First-principles data

Calculations on Ga5In5PtLa2 (space group #119) with DFT (r2SCAN) yield a formation energy of -0.47 eV/atom.